First-principles data

We ran PET-OMat-S (machine-learned potential) on Mn$_{5}$PtPdNi$_{3}$ (Amm2) and found that its G$_{H}$ is 48.20 GPa, its Hill Young's modulus E$_{H}$ is 129.6 GPa, its Hill-averaged Poisson ratio is 0.345, its v$_{L}$ (polycrystal) is 4.682 km s⁻¹, its isotropic aggregate V$_{S}$ is 2.280 km s⁻¹ and its elastic Debye temperature θ$_{D}$ is 320.5 K.
We ran PET-MAD-S 1.6 (machine-learned potential) on GeSnSTe (P4/mmm) and found that its G$_{H}$ is 29.72 GPa, its Hill Young's modulus E$_{H}$ is 74.85 GPa, its elastic tensor component C$_{11}$ is 87.53 GPa, its elastic tensor component C$_{12}$ is 55.85 GPa, its elastic tensor component C$_{13}$ is 9.04 GPa and its elastic tensor component C$_{33}$ is 143.4 GPa.
When Rb$_{2}$Sn$_{2}$AsBi (P3m1) (constrained to the Rb$_{2}$Sn$_{2}$SbBi lattice) is calculated with SevenNet-l3i5 (machine-learned potential), the G$_{H}$ is 5.43 GPa, the Hill Young's modulus E$_{H}$ is 13.62 GPa, the elastic tensor component C$_{11}$ is 15.41 GPa, the elastic tensor component C$_{12}$ is 4.36 GPa, the elastic tensor component C$_{13}$ is 6.08 GPa and the elastic tensor component C$_{33}$ is 20.76 GPa.
We ran SevenNet-0 (machine-learned potential) on Rb2Li2SeTe (P4mm) and found that its G$_{H}$ is 9.36 GPa, its Hill Young's modulus E$_{H}$ is 23.55 GPa, its elastic tensor component C$_{11}$ is 30.17 GPa, its elastic tensor component C$_{12}$ is 9.96 GPa, its elastic tensor component C$_{13}$ is 11.86 GPa and its elastic tensor component C$_{33}$ is 20.56 GPa.
In the lab, Ar (Fm-3m) shows a shear modulus of 1 GPa (solid, 76.8 K, Hill average of single-crystal elastic constants), a Young's modulus of 2.6 GPa (solid, 76.8 K, Hill average of single-crystal elastic constants), a C11 of 2.38 GPa (solid, single crystal, 82.3 K, Brillouin scattering), a C12 of 1.83 GPa (solid, single crystal, 0 K, ultrasonic pulse echo) and a C44 of 0.98 GPa (solid, single crystal, 80 K). When face-centered cubic argon is calculated with rVV10, the G$_{H}$ is 2.51 GPa, the Hill Young's modulus E$_{H}$ is 6.43 GPa, the elastic tensor component C$_{11}$ is 6.76 GPa, the elastic tensor component C$_{12}$ is 4.04 GPa and the elastic tensor component C$_{44}$ is 3.77 GPa.
We ran MACE-MPA-0 (machine-learned potential) on LuAu$_{2}$O$_{4}$ (I4$_{1}$/a) and found that its G$_{H}$ is 54.38 GPa, its Hill Young's modulus E$_{H}$ is 145.9 GPa, its elastic tensor component C$_{11}$ is 222.9 GPa, its elastic tensor component C$_{12}$ is 111.1 GPa, its elastic tensor component C$_{13}$ is 111.5 GPa and its elastic tensor component C$_{33}$ is 272.2 GPa.
When Cr$_{2}$Ir (C2/m) is calculated with PET-OMat-S (machine-learned potential), the G$_{H}$ is 103.2 GPa, the Hill Young's modulus E$_{H}$ is 273.5 GPa, the Hill-averaged Poisson ratio is 0.325, the v$_{L}$ (polycrystal) is 5.521 km s⁻¹, the isotropic aggregate V$_{S}$ is 2.814 km s⁻¹ and the elastic Debye temperature θ$_{D}$ is 403.7 K.
We ran MACE-MPA-0 (machine-learned potential) on Pd$_{5}$Ni$_{7}$ (Cmmm) and found that its G$_{H}$ is 67.72 GPa, its Hill Young's modulus E$_{H}$ is 180.5 GPa, its Hill-averaged Poisson ratio is 0.333, its v$_{L}$ (polycrystal) is 5.181 km s⁻¹, its isotropic aggregate V$_{S}$ is 2.594 km s⁻¹ and its elastic Debye temperature θ$_{D}$ is 368.8 K.
When HfNb$_{2}$MoAs$_{4}$ (Pmm2) is calculated with PET-OMAD-S (machine-learned potential), the G$_{H}$ is 89.55 GPa, the Hill Young's modulus E$_{H}$ is 224.8 GPa, the Hill-averaged Poisson ratio is 0.255, the v$_{L}$ (polycrystal) is 5.458 km s⁻¹, the isotropic aggregate V$_{S}$ is 3.128 km s⁻¹ and the elastic Debye temperature θ$_{D}$ is 400.5 K.
We ran SevenNet-l3i5 (machine-learned potential) on Ti$_{2}$N$_{2}$Se (P6$_{3}$/mmc) (constrained to the Hf$_{2}$N$_{2}$Se lattice) and found that its G$_{H}$ is 16.06 GPa, its Hill Young's modulus E$_{H}$ is 45.15 GPa, its elastic tensor component C$_{11}$ is 107.3 GPa, its elastic tensor component C$_{12}$ is 82.46 GPa, its elastic tensor component C$_{13}$ is 52.18 GPa and its elastic tensor component C$_{33}$ is 128.1 GPa.
When Ga$_{2}$AsTe (P6$_{3}$/mmc) is calculated with PBEsol, the G$_{H}$ is 16.84 GPa, the Hill Young's modulus E$_{H}$ is 46.72 GPa, the elastic tensor component C$_{11}$ is 95.42 GPa, the elastic tensor component C$_{12}$ is 58.21 GPa, the elastic tensor component C$_{13}$ is 50.72 GPa and the elastic tensor component C$_{33}$ is 112.4 GPa.
We ran MACE-MPA-0 (machine-learned potential) on Ni$_{5}$IrGe$_{3}$ (Amm2) and found that its G$_{H}$ is 59.40 GPa, its Hill Young's modulus E$_{H}$ is 161.4 GPa, its Hill-averaged Poisson ratio is 0.358, its v$_{L}$ (polycrystal) is 5.077 km s⁻¹, its isotropic aggregate V$_{S}$ is 2.386 km s⁻¹ and its elastic Debye temperature θ$_{D}$ is 345.1 K.
When MgSbTe2Cl (C2/m) is calculated with PET-OMAD-S (machine-learned potential), the G$_{H}$ is 13.73 GPa, the Hill Young's modulus E$_{H}$ is 34.14 GPa, the Hill-averaged Poisson ratio is 0.243, the v$_{L}$ (polycrystal) is 2.894 km s⁻¹, the isotropic aggregate V$_{S}$ is 1.686 km s⁻¹ and the elastic Debye temperature θ$_{D}$ is 179.2 K.
We ran PET-MAD-S 1.6 (machine-learned potential) on Rb$_{2}$Hg$_{3}$Pb$_{2}$S$_{8}$ (P$\bar{1}$) and found that its G$_{H}$ is 6.83 GPa, its Hill Young's modulus E$_{H}$ is 17.97 GPa, its Hill-averaged Poisson ratio is 0.314, its v$_{L}$ (polycrystal) is 2.175 km s⁻¹, its isotropic aggregate V$_{S}$ is 1.132 km s⁻¹ and its elastic Debye temperature θ$_{D}$ is 121.4 K.
We ran PBEsol on BaFeSeO6 (P312, trigonal) (at the lattice parameters of BaFeTeO6) and found that its G$_{H}$ is 43.43 GPa, its Hill Young's modulus E$_{H}$ is 109.6 GPa, its elastic tensor component C$_{11}$ is 187.9 GPa, its elastic tensor component C$_{12}$ is 64.04 GPa, its elastic tensor component C$_{13}$ is 30.93 GPa and its elastic tensor component C$_{33}$ is 103.6 GPa.
When Ba$_{2}$VInAl$_{2}$S$_{8}$ (P$\bar{4}$2m) (constrained to the Sr$_{2}$VInAl$_{2}$S$_{8}$ lattice) is calculated with PBEsol, the G$_{H}$ is 16.75 GPa, the Hill Young's modulus E$_{H}$ is 45.07 GPa, the elastic tensor component C$_{11}$ is 81.51 GPa, the elastic tensor component C$_{12}$ is 26.89 GPa, the elastic tensor component C$_{13}$ is 29.02 GPa and the elastic tensor component C$_{33}$ is 109.9 GPa.
When YGaO$_{3}$ (Pm$\bar{3}$m) is calculated with MACE-MPA-0 (machine-learned potential), the G$_{H}$ is 93.24 GPa, the Hill Young's modulus E$_{H}$ is 240.2 GPa, the elastic tensor component C$_{11}$ is 318.2 GPa, the elastic tensor component C$_{12}$ is 124.1 GPa, the elastic tensor component C$_{44}$ is 90.79 GPa and the Hill-averaged Poisson ratio is 0.288.
We ran PET-OMAD-S (machine-learned potential) on Nb$_{3}$WTi$_{2}$C$_{6}$ (P$\bar{3}$m1) and found that its G$_{H}$ is 144.3 GPa, its Hill Young's modulus E$_{H}$ is 367.5 GPa, its elastic tensor component C$_{11}$ is 453.3 GPa, its elastic tensor component C$_{12}$ is 157.6 GPa, its elastic tensor component C$_{13}$ is 197.1 GPa and its elastic tensor component C$_{33}$ is 420.0 GPa.
When Sc4AgHg2In (R-3m) is calculated with PET-OMat-S (machine-learned potential), the G$_{H}$ is 30.98 GPa, the Hill Young's modulus E$_{H}$ is 81.58 GPa, the elastic tensor component C$_{11}$ is 129.7 GPa, the elastic tensor component C$_{12}$ is 53.90 GPa, the elastic tensor component C$_{13}$ is 40.69 GPa and the elastic tensor component C$_{33}$ is 138.1 GPa.
When Ta11W (Cmmm) is calculated with EAM (force field), the G$_{H}$ is 72.89 GPa, the Hill Young's modulus E$_{H}$ is 195.1 GPa, the Hill-averaged Poisson ratio is 0.338, the v$_{L}$ (polycrystal) is 4.198 km s⁻¹, the isotropic aggregate V$_{S}$ is 2.076 km s⁻¹ and the elastic Debye temperature θ$_{D}$ is 265.8 K.
When C$_{6}$H$_{6}$Br$_{2}$N$_{2}$O (P$\bar{1}$) is calculated with rVV10, the G$_{H}$ is 7.22 GPa, the Hill Young's modulus E$_{H}$ is 19.04 GPa and the Hill-averaged Poisson ratio is 0.318.
As measured, Mg2GeO4 (spinel, Fd-3m) has a shear modulus of 110 GPa (single crystal, 298 K). When Mg$_{2}$GeO$_{4}$ (magnesium orthogermanate) (I$\bar{4}$2d) is calculated with MACE-MPA-0 (machine-learned potential), the G$_{H}$ is 39.39 GPa, the Hill Young's modulus E$_{H}$ is 103.9 GPa, the elastic tensor component C$_{11}$ is 123.6 GPa, the elastic tensor component C$_{12}$ is 84.99 GPa, the elastic tensor component C$_{13}$ is 76.51 GPa and the elastic tensor component C$_{33}$ is 135.3 GPa.
When AgIn3Sb2Se2 (P-4m2) is calculated with MACE-MPA-0 (machine-learned potential), the G$_{H}$ is 13.73 GPa, the Hill Young's modulus E$_{H}$ is 37.02 GPa, the elastic tensor component C$_{11}$ is 69.48 GPa, the elastic tensor component C$_{12}$ is 24.43 GPa, the elastic tensor component C$_{13}$ is 35.08 GPa and the elastic tensor component C$_{33}$ is 43.11 GPa.
When Y$_{4}$CuZnGa$_{2}$ (R$\bar{3}$m) is calculated with PET-OMat-S (machine-learned potential), the G$_{H}$ is 34.41 GPa, the Hill Young's modulus E$_{H}$ is 87.50 GPa, the elastic tensor component C$_{11}$ is 116.2 GPa, the elastic tensor component C$_{12}$ is 41.51 GPa, the elastic tensor component C$_{13}$ is 33.42 GPa and the elastic tensor component C$_{33}$ is 125.0 GPa.
We ran PET-OMat-S+D3(BJ) (machine-learned potential) on CSe$_{2}$ (carbon diselenide) (Pa$\bar{3}$) and found that its G$_{H}$ is 1.86 GPa, its Hill Young's modulus E$_{H}$ is 5.20 GPa, its elastic tensor component C$_{11}$ is 10.58 GPa, its elastic tensor component C$_{12}$ is 7.75 GPa, its elastic tensor component C$_{44}$ is 2.23 GPa and its Hill-averaged Poisson ratio is 0.400.
When MgPt$_{2}$ (Fd$\bar{3}$m) (constrained to the MgNi$_{2}$ lattice) is calculated with EAM (force field), the G$_{H}$ is 62.12 GPa, the Hill Young's modulus E$_{H}$ is 172.4 GPa, the elastic tensor component C$_{11}$ is 351.2 GPa, the elastic tensor component C$_{12}$ is 207.4 GPa, the elastic tensor component C$_{44}$ is 56.33 GPa and the Hill-averaged Poisson ratio is 0.388.
We ran PET-MAD-S 1.6 (machine-learned potential) on Ag2ZnSiS4 (I-4) and found that its G$_{H}$ is 14.90 GPa, its Hill Young's modulus E$_{H}$ is 41.43 GPa, its elastic tensor component C$_{11}$ is 81.86 GPa, its elastic tensor component C$_{12}$ is 58.67 GPa, its elastic tensor component C$_{13}$ is 54.41 GPa and its elastic tensor component C$_{33}$ is 69.61 GPa.
We ran r2SCAN+D3(BJ) on Cd$_{2}$TeCl$_{2}$ (P$\bar{3}$m1) and found that its G$_{H}$ is 16.15 GPa, its Hill Young's modulus E$_{H}$ is 41.44 GPa, its elastic tensor component C$_{11}$ is 71.87 GPa, its elastic tensor component C$_{12}$ is 28.86 GPa and its elastic tensor component C$_{13}$ is 19.65 GPa.
We ran PET-OMat-S (machine-learned potential) on Ta4Cu (I4/m) and found that its G$_{H}$ is 43.90 GPa, its Hill Young's modulus E$_{H}$ is 121.7 GPa, its elastic tensor component C$_{11}$ is 225.8 GPa, its elastic tensor component C$_{12}$ is 146.8 GPa, its elastic tensor component C$_{13}$ is 159.9 GPa and its elastic tensor component C$_{33}$ is 217.2 GPa.
When Li$_{2}$CaGe (Fm$\bar{3}$m) is calculated with r²SCAN, the G$_{H}$ is 30.33 GPa, the Hill Young's modulus E$_{H}$ is 73.05 GPa, the elastic tensor component C$_{11}$ is 73.83 GPa, the elastic tensor component C$_{12}$ is 24.79 GPa, the elastic tensor component C$_{44}$ is 34.97 GPa and the Hill-averaged Poisson ratio is 0.204.
We ran SevenNet-0 (machine-learned potential) on CaCu2As2 (P4/nmm) and found that its G$_{H}$ is 12.81 GPa, its Hill Young's modulus E$_{H}$ is 36.55 GPa, its elastic tensor component C$_{11}$ is 104.5 GPa, its elastic tensor component C$_{12}$ is 65.48 GPa, its elastic tensor component C$_{13}$ is 72.38 GPa and its elastic tensor component C$_{33}$ is 116.4 GPa.
We ran PET-OMAD-S (machine-learned potential) on Mg$_{3}$STe$_{2}$ (P3m1) and found that its G$_{H}$ is 11.57 GPa, its Hill Young's modulus E$_{H}$ is 31.58 GPa, its elastic tensor component C$_{11}$ is 55.46 GPa, its elastic tensor component C$_{12}$ is 32.37 GPa, its elastic tensor component C$_{13}$ is 28.71 GPa and its elastic tensor component C$_{33}$ is 60.00 GPa.